Computed values

MACE-MPA-0 (machine-learned potential) gives In2GaAlN4 (P3m1) (+1.6% equibiaxial strain in (0001)) a cell volume per atom of 13.8 Å3/atom.
PBEsol predicts that HfZrO4 (P-4m2) (at 8 GPa) has a change in cell volume of -3.656 %.